When the Zr-Ta-Co-Ni compound ZrTaCo₃Ni (R3m, rhombohedral) is calculated with DFT-r2SCAN (remark: doubtful), the energy of mixing from ZrTaCo4 and ZrTaNi4 in the F-43m structure is -5.253 meV/atom.